| Compound | Space group | Theory | Remark | Result |
|---|---|---|---|---|
| 2H-LiNbSe$_{2}$ | - | HSE | - | theoretical smallest valence-to-conduction band separation at the same k-point 1.66 eV |
| orthorhombic Ba$_{2}$SnTe$_{3}$ | No. 44 | HSE | - | theoretical smallest valence-to-conduction band separation at the same k-point 1.33 eV |
| Mg2Cd3S5 | R3m | r²SCAN+rVV10 | - | theoretical smallest valence-to-conduction band separation at the same k-point 2.17 eV |
| orthorhombic RbAlO$_{2}$ | No. 64 | r²SCAN | - | theoretical E$_{g}$ 4.51 eV |
| monoclinic CsNp$_{2}$O$_{7}$ | No. 4 | r²SCAN | the magnetic order is undecided | maximum local magnetic moment 0.92 Bohr magnetons; magnetization 0.00 T; E(lowest non-FM order) − E(FM) 0.0 meV per magnetic atom |
| orthorhombic BiSn$_{2}$S$_{2}$Br$_{3}$ | No. 36 | r²SCAN+rVV10 | - | volume per atom 28.6 A^3/atom |
| tetragonal Cs$_{7}$Fe$_{4}$As$_{4}$I$_{5}$ | No. 123 | r²SCAN | - | volume per atom 35.1 A^3/atom |
| AgYOS | P4/nmm | r²SCAN+D4 | - | net magnetic moment μ 0.00 Bohr magnetons per atom |
| KSrBi | Pnma | r²SCAN+rVV10 | - | net magnetic moment μ 0.00 Bohr magnetons per atom |
| ZnMoN2 | R3m | r²SCAN | - | ΔH$_{f}$ -0.41 eV atom⁻¹ |
| spinel-type Fe$_{2}$AlO$_{4}$ | - | r²SCAN+U | - | current spin polarization along the optimal direction 0.0 %; maximum altermagnetic spin splitting 0.00 eV; average altermagnetic (AM) splitting of opposite-spin bands 0.000 eV; energy gain of the most stable altermagnetic configuration over the lowest non-altermagnetic one -9.7 meV per magnetic atom |
| rhombohedral Sr$_{2}$NiTaO$_{6}$ | No. 148 | r²SCAN+U | - | volume per atom 12.1 A^3/atom |